[PBE0-D3(BJ)/SMD//B3LYP-D4] Si–O bond cleavage in SiF₃-OGe(OH)₃ (a cluster model of SiGe oxide) by H₃PO₄ in aqueous solution, 3 further explicit waters, etchant at 1 mol/L, associative path (remark: this method missed its lab check): Gibbs energy barrier at 25 °C (largest rise from the reactants or any minimum reached first) = 41.0 kJ/mol, log10 of the Eyring rate per bond in s⁻¹ (25 °C, 1 mol/L of etchant) = 5.6
[LC-ωPBE-D3(BJ)/SMD//B3LYP-D4] aqueous-phase cleavage of the Si-O bond joining Si(CH₃)(OH)₂ and OSi(OH)₃ in a cluster model of a low-k organosilicate by HO₂⁻ whose O-O bond is not broken, 3 further explicit waters, etchant at 1 mol/L, associative path (remark: this method missed its lab check): Gibbs energy barrier at 25 °C (largest rise from the reactants or any minimum reached first) = 73.5 kJ/mol, log10 of the Eyring rate per bond in s⁻¹ (25 °C, 1 mol/L of etchant) = -0.1
[ωB97M-V/C-PCM//B3LYP-D4] cleavage of the Ti–N bond in Ti(OH)₃-NHTi(OH)₃ by HO₂⁻ in aqueous solution, the O-O bond of the attacking HO₂⁻ staying whole, Ti(OH)₃-NHTi(OH)₃ modelling oxidized Ti nitride surfaces, 3 further explicit waters, etchant at 1 mol/L, an alternative to the lowest path found, a path on which the metal first binds the new group (remark: this method missed its lab check; the metal has fewer neighbors than in many solids, so may react far more easily than its film; the metal may hold too few waters; ωB97M-V's barriers on metals are below measured ones; forms with a further bridge, which can be much lower, were left out): Gibbs energy barrier at 25 °C (largest rise from the reactants or any minimum reached first) = 15.5 kJ/mol
[LC-ωPBE-D3(BJ)/SMD//B3LYP-D4] the aqueous cleavage of the W-O bond of WO2(OH)-OWO2OH (a cluster model of WO3) by NH2OH (by its O), 3 further explicit waters, etchant at 1 mol/L, an alternative to the lowest path found, a path on which the metal first binds the new group (remark: this method missed its lab check; the metal has fewer neighbors than in many solids, so may react far more easily than its film; the metal may hold too few waters; ωB97M-V's barriers on metals are below measured ones; forms with a further bridge, which can be much lower, were left out): Gibbs energy barrier at 25 °C (largest rise from the reactants or any minimum reached first) = 45.6 kJ/mol
[PBE0-D3(BJ)/SMD//B3LYP-D4] acid-promoted hydrolysis of the Zr–N linkage in Zr(OH)₃-NH₂, a molecular model of surface-oxidised zirconium nitride, by H₃O⁺ in the aqueous phase, 3 further explicit waters, etchant at 1 mol/L, hydrolysis (remark: this method missed its lab check; the metal has fewer neighbors than in many solids, so may react far more easily than its film; the metal may hold too few waters; ωB97M-V's barriers on metals are below measured ones): Gibbs energy barrier at 25 °C (largest rise from the reactants or any minimum reached first) = 55.6 kJ/mol, log10 of the Eyring rate per bond in s⁻¹ (25 °C, 1 mol/L of etchant) = 3.1
[PBE0-D3(BJ)/SMD//B3LYP-D4] Si-Si bond oxidation by H₂O₂ with F⁻ ions in aqueous solution, SiF₃-SiH₃ cluster model of silicon, 3 further explicit waters, etchant at 1 mol/L, its parts already together, an alternative to the lowest path found, multistep oxidation (remark: this method missed its lab check): Gibbs energy barrier at 25 °C (largest rise from the reactants or any minimum reached first) = 27.0 kJ/mol
[DLPNO-CCSD(T)/CBS//B3LYP-D4 plus ωB97M-V/SMD solvation] the aqueous cleavage of the Si-H bond of SiH(NH2)2-H (a cluster model of hydrogen-rich nitride or polysilazane) by HF2⁻, 3 further explicit waters, etchant at 1 mol/L, an alternative to the lowest path found, associative path (remark: this method missed its lab check): Gibbs energy barrier at 25 °C (largest rise from the reactants or any minimum reached first) = 106.5 kJ/mol
[DLPNO-CCSD(T)/CBS//B3LYP-D4 plus ωB97M-V/SMD solvation] Si-O bond cleavage in Si(OH)₃-OH by HF₂⁻ in aqueous solution, 4 further explicit waters, etchant at 1 mol/L, an alternative to the lowest path found, associative path (remark: this method missed its lab check): Gibbs energy barrier at 25 °C (largest rise from the reactants or any minimum reached first) = 60.3 kJ/mol
[r2SCAN-D4/SMD//B3LYP-D4] Si–N bond-breaking reaction between OH⁻ and a cluster mimicking silicon nitride (Si(NH₂)₂(OH)-NHSiH₃) under aqueous conditions, 6 further explicit waters, etchant at 1 mol/L, associative path (remark: this method missed its lab check; ωB97M-V's Si-N barriers are far below those from measured etch rates): Gibbs energy barrier at 25 °C (largest rise from the reactants or any minimum reached first) = 56.3 kJ/mol, log10 of the Eyring rate per bond in s⁻¹ (25 °C, 1 mol/L of etchant) = 2.9
[r2SCAN-D4/SMD//B3LYP-D4] Ge–Si bond scission in GeH(SiH₃)(OH)-SiH₃, a molecular model of SiGe, via acidic hydrolysis with H₃O⁺ in water, 3 further explicit waters, etchant at 1 mol/L, an alternative to the lowest path found, dissociative path (remark: this method missed its lab check; rough, as a constrained structure stands in for a saddle; probably too high, as the hydronium must stay beside the bond; ωB97M-V's barriers for Ge and SiGe are far above those from measured etch rates): Gibbs energy barrier at 25 °C (largest rise from the reactants or any minimum reached first) = 182.4 kJ/mol
[ωB97M-V/SMD//B3LYP-D4] aqueous H₂O₂ oxidation of the Ge–H bond in the SiGe model cluster Ge(GeH₃)(SiH₃)₂–H, 3 further explicit waters, etchant at 1 mol/L, one-step oxidation (remark: this method missed its lab check; B3LYP-D4 and ωB97M-V disagree, so the saddle may be misplaced; probably too high, as this functional overestimates saddles with a long O-O bond; ωB97M-V's barriers for Ge and SiGe are far above those from measured etch rates): Gibbs energy barrier at 25 °C (largest rise from the reactants or any minimum reached first) = 159.6 kJ/mol, log10 of the Eyring rate per bond in s⁻¹ (25 °C, 1 mol/L of etchant) = -15.2, log10 of the second-order Eyring rate constant per bond in L mol⁻¹ s⁻¹ (25 °C, dilute limit) = -15.2
[r2SCAN-D4/SMD//B3LYP-D4] In₂O₃ etching by aqueous HF₂⁻ plus NH₄⁺ (cluster In(OH)₂(H₂O)-OIn(OH)₂(H₂O), In-O bond broken), 3 further explicit waters, etchant at 1 mol/L, its parts already together, a path on which the metal first binds the new group (remark: this method missed its lab check; the metal has fewer neighbors than in many solids, so may react far more easily than its film; the metal may hold too few waters; ωB97M-V's barriers on metals are below measured ones; forms with a further bridge, which can be much lower, were left out): Gibbs energy barrier at 25 °C (largest rise from the reactants or any minimum reached first, even off the path) = 55.7 kJ/mol, log10 of the Eyring rate per bond in s⁻¹ (25 °C, 1 mol/L of preassociated etchant) = 3.0